Simulation summary

[DFT-PBEsol] Mg3MnO4 [C2/m], +1.5% uniaxial strain along [001]: largest spin moment on one atom = 4.045 μB, energy relative to the unstrained cell = 1.735 meV/atom, uniaxial stress, positive in tension = 3.764 GPa